Computed values

Q: What does r2SCAN+rVV10 give for Ru replacing Ge (Ru$_{Ge}$) in clinopyroxene magnesium metagermanate (space group C2/c, monoclinic) (1 in 8)?
A: The computed E$_{gap}$ (HOMO-LUMO) is 1.156 eV.

Q: What does SCAN+rVV10 give for In$_{4}$Ga$_{2}$As$_{3}$Sb$_{3}$ (space group P1, triclinic)?
A: The computed E$_{gap}$ (HOMO-LUMO) is 0.000 eV.

Task: estimate the HSE06+D3(BJ) result for a neutral S-on-Sb antisite (S$_{Sb}$) in antimony sulfobromide (SbSBr) (space group Pnma, orthorhombic) (24-atom cell).
Answer: computed E$_{gap}$ (HOMO-LUMO) 0.813 eV, total magnetization of the cell 1 μB and maximum atom-resolved spin moment 0.286 μB

Task: estimate the PBEsol0 result for neutral interstitial O (O$_{i}$) in Rb$_{2}$Mn$_{3}$S$_{4}$ (space group Ibam, orthorhombic) (36-atom cell) (remark: not the ground state).
Answer: computed E$_{gap}$ (HOMO-LUMO) 2.243 eV, total magnetization of the cell 60 μB and maximum atom-resolved spin moment 4.480 μB

Q: What does TM give for Si substituting for P (site 4 of 6) in AlB2P3 (space group P3m1) (1 in 18)?
A: The computed E$_{gap}$ (HOMO-LUMO) is 0.000 eV.

Task: estimate the PBE0-1/3 result for rhombohedral graphite (carbon).
Answer: computed E$_{gap}$ (HOMO-LUMO) 0.095 eV

Q: What does RS-DDH give for Si replacing Ga (Si$_{Ga}$) in ScGaAl$_{2}$N$_{4}$ (space group Cmmm, orthorhombic) (1 in 4)?
A: The computed E$_{gap}$ (HOMO-LUMO) is 0.000 eV.

Q: What does DD-RSH-CAM give for Sb replacing Be (Sb$_{Be}$) in beta-beryllium oxide (1 in 32)?
A: The computed E$_{gap}$ (HOMO-LUMO) is 3.753 eV, the total magnetization of the cell is 1 μB and the maximum atom-resolved spin moment is 0.159 μB.

Task: estimate the r2SCAN+D3(BJ) result for Ge replacing P (Ge$_{P}$) (site 2 of 5) in SbP$_{5}$ (space group Cm, monoclinic) (1 in 30).
Answer: computed E$_{gap}$ (HOMO-LUMO) 0.000 eV

Task: estimate the DFT (PBEsol) result for LiNbO3-type ZnPbO$_{3}$.
Answer: computed E$_{gap}$ (HOMO-LUMO) 0.000 eV

Q: What does r2SCAN+D3(BJ) give for H substituting for O (5-fold site) in Ba3V2O8 (space group R-3m) (1 in 16)?
A: The computed E$_{gap}$ (HOMO-LUMO) is 0.864 eV.

Task: estimate the SCAN+rVV10 result for Hg replacing Al (Hg$_{Al}$) in Ga$_{3}$AlN$_{2}$P$_{2}$ (space group Amm2, orthorhombic) (1 in 4).
Answer: computed E$_{gap}$ (HOMO-LUMO) 0.000 eV

Task: estimate the DFT (PBEsol) result for Bi replacing Ge (Bi$_{Ge}$) in GeSi$_{5}$ (space group C2, monoclinic) (1 in 8).
Answer: computed E$_{gap}$ (HOMO-LUMO) 0.000 eV

Task: estimate the HSE06 hybrid DFT result for Hf replacing Sc (Hf$_{Sc}$) in ScZrRuIn (space group P4mm, tetragonal) (1 in 8) (remark: doubtful: the moment doesn't fit the electron count, so bands are partly filled on this k-mesh).
Answer: computed E$_{gap}$ (HOMO-LUMO) 0.000 eV, total magnetization of the cell 0.502 μB and maximum atom-resolved spin moment 0.031 μB

Task: estimate the DFT (PBEsol) result for a neutral Ge vacancy (site 8 of 8) in Sn3Ge8Si (space group Cm) (36-atom cell).
Answer: computed E$_{gap}$ (HOMO-LUMO) 0.000 eV

Q: What does DFT (PBEsol) give for a neutral Te-on-Bi antisite (Te$_{Bi}$) (next to 2 Se and 4 Te) in a sheet of Bi$_{2}$Sb$_{4}$SeTe$_{8}$ (30-atom cell)?
A: The computed E$_{gap}$ (HOMO-LUMO) is 0.000 eV.

Task: estimate the HSE06 hybrid DFT result for a neutral As vacancy (site 1 of 6) in In2Al5As6Sb (space group Cm) (42-atom cell).
Answer: computed E$_{gap}$ (HOMO-LUMO) 0.000 eV and maximum atom-resolved spin moment 0.091 μB

Q: What does DFT-LDA give for O substituting for N in Ga4N2PAs (space group Pmm2) (25% O)?
A: The computed E$_{gap}$ (HOMO-LUMO) is 0.000 eV.

Task: estimate the HSE06 hybrid DFT result for Hg replacing Ga (Hg$_{Ga}$) (site 2 of 2) in In$_{3}$Ga$_{2}$As$_{4}$Sb (space group R3m, rhombohedral) (1 in 8).
Answer: computed E$_{gap}$ (HOMO-LUMO) 0.000 eV

Task: estimate the HSE06 hybrid DFT result for a neutral Se-on-S antisite (Se$_{S}$) (site 1 of 3) in Pb$_{2}$Sn$_{2}$S$_{3}$Se (space group P4mm, tetragonal) (32-atom cell).
Answer: computed E$_{gap}$ (HOMO-LUMO) 0.328 eV

Q: What does rev-vdW-DF2 give for Sr$_{2}$HgPBi (space group P$\bar{1}$, triclinic) (remark: doubtful: the k-points may have missed a band edge, or a crossing of bands)?
A: The computed E$_{gap}$ (HOMO-LUMO) is 0.022 eV.

Q: What does TM give for a neutral O vacancy in Ba2CrNbO6 (space group Fm-3m) (40-atom cell) (remark: not the ground state)?
A: The computed E$_{gap}$ (HOMO-LUMO) is 0.000 eV.

Q: What does DFT (PBEsol) give for Sr$_{4}$In$_{8}$O$_{15}$N (space group Pm, monoclinic)?
A: The computed E$_{gap}$ (HOMO-LUMO) is 0.398 eV.

Q: What does evGW@r2SCAN give for CaPdF$_{4}$ (space group I4/mcm, tetragonal)?
A: The computed E$_{gap}$ (HOMO-LUMO) is 6.192 eV.

Q: What does HSE06 hybrid DFT give for In$_{3}$Al$_{3}$N$_{5}$P (space group Cm, monoclinic)?
A: The computed E$_{gap}$ (HOMO-LUMO) is 0.000 eV.

Task: estimate the r2SCAN meta-GGA result for a neutral Nb vacancy (V$_{Nb}$) (site 2 of 2) in ordered Ta$_{0.5}$Nb$_{0.5}$P (space group Pc, monoclinic) (32-atom cell).
Answer: computed E$_{gap}$ (HOMO-LUMO) 0.000 eV

Q: What does vdW-DF3-opt2 give for a neutral Ga-on-P antisite (Ga$_{P}$) (site 2 of 5) in In$_{3}$Ga$_{4}$P$_{5}$As$_{2}$ (space group Cm, monoclinic) (42-atom cell)?
A: The computed E$_{gap}$ (HOMO-LUMO) is 0.000 eV.

Q: What does TM give for copper nitride (Cu$_{3}$N) (space group Pm$\bar{3}$m, cubic)?
A: The computed E$_{gap}$ (HOMO-LUMO) is 0.036 eV.

Task: estimate the HSE06 hybrid DFT result for Sb replacing Po (Sb$_{Po}$) (site 2 of 2) in Cs$_{3}$PoSe (space group P$\bar{6}$, hexagonal) (1 in 6).
Answer: computed E$_{gap}$ (HOMO-LUMO) 0.984 eV, total magnetization of the cell 1 μB and maximum atom-resolved spin moment 0.722 μB

Task: estimate the HSE06 hybrid DFT result for S replacing As (S$_{As}$) (site 1 of 2) in Ga$_{3}$NPAs (space group P3m1, trigonal) (1 in 8).
Answer: computed E$_{gap}$ (HOMO-LUMO) 0.000 eV

Q: What does LAK give for a neutral Si vacancy (V$_{Si}$) (site 1 of 4) in Sn$_{5}$Ge$_{3}$Si$_{4}$ (space group P3m1, trigonal) (36-atom cell)?
A: The computed E$_{gap}$ (HOMO-LUMO) is 0.000 eV.

Q: What does r2SCAN+D3(BJ)-ATM give for Rh substituting for Si in ilmenite-type ZnSiO3 (space group R-3) (1 in 8) (remark: doubtful: the run may have ended in a false, metastable or unconverged electronic or spin state)?
A: The computed E$_{gap}$ (HOMO-LUMO) is 0.000 eV.